Simulation summary

When L12 FePt₃ (-0.8% uniaxial strain along [111]) is calculated with r²SCAN (remark: not the ground state), the density of states within about 0.2 eV of the Fermi level is 0.754 states/eV per atom, the mean Fermi velocity is 4.183 10⁵ m/s, the spin polarisation near the Fermi level is -26.23 %, the largest spin moment on one atom is 3.507 μB, the energy relative to the unstrained cell is 0.917 meV/atom and the uniaxial stress, positive in tension is -2.438 GPa. In experiments on unstrained FePt3 (Cu3Au type, Pm-3m), the ordered moment is 3.3 μB (for Fe, 0 K, saturation moment).
When monoclinic Mg₂SnGe₂O₈ (space group C2/m, No. 12) is calculated with GW (G0W0 from r2SCAN), the theoretical band gap is 5.37 eV.